CrMnB2 in Amm2 by r²SCAN => formation enthalpy -0.43 eV atom⁻¹
Sr$_4$AsI$_5$ in #12 by HSE => formation enthalpy -1.79 eV atom⁻¹